First-principles data

α-cristobalite SiO₂(101) with 4.9 ≡Si-OH per nm² (one OH per surface Si bearing it), etch step (*O)3SiF + HF(g) + H2O(g) → (*O)2SiF2 + *OH + H2O(g) (HF breaking the Si-O back bond, with H2O as the proton's relay), 1.63 nm² supercell | transition-state theory on HSE06-D3(BJ)//r2SCAN+rVV10 (remark: r2SCAN+rVV10 missed its lab check on barriers; a lower path may exist; the products lie above the transition state) | log10 of the rate constant of crossing the barrier in s⁻¹ (from the adsorbed state, 25 °C) -12.5 | log10 of the rate constant of crossing the barrier in s⁻¹ (from the adsorbed state, 250 °C) -2.4 | log10 of the rate constant of crossing the barrier in s⁻¹ (from the adsorbed state, 600 °C) 3.0
biaxially strained (−3.0%) clean Si(001)-(2×1), reaction AsH3(g) → AsH2* + H* (dissociative adsorption) at the two atoms of one dimer (bare Si and bare Si), 2.22 nm² supercell | transition-state theory on RPBE//r2SCAN+rVV10 (remark: r2SCAN+rVV10 missed its lab check on barriers) | log10 of the rate constant of crossing the barrier in s⁻¹ (from the adsorbed state, 800 °C) 10.3
clean Si(001)-2×1 with one Ge atom at the nearest top-layer site of the same type, not bonded to the site, reaction SiH4(g) → SiH3* + H* (dissociative adsorption) at the two atoms of one dimer (bare Si and bare Si), 2.36 nm² supercell | transition-state theory on HSE06-D3(BJ)//r2SCAN+rVV10 (remark: r2SCAN+rVV10 missed its lab check on barriers) | log10 of the rate constant of crossing the barrier in s⁻¹ (from the adsorbed state, 800 °C) 10.7 | log10 of the rate constant of crossing the barrier in s⁻¹ (from the adsorbed state, 1000 °C) 10.9